Crystal & Symmetry & Case & Theory & DOS near EF (about ±0.2 eV) [states/eV per atom] & Direction-averaged Drude plasma frequency [eV] & ρ0λ averaged over transport directions [10⁻¹⁶ Ω m²] & Energy difference ΔE with respect to the unstrained lattice [meV atom⁻¹] & Half-trace of the in-plane stress tensor (compression negative) [GPa] \\
\hline
TiWCu & P4/nmm & (110) biaxial strain, ε = +2.4% & PBEsol & 0.542 & 4.371 & 11.78 & 16.78 & 7.518 \\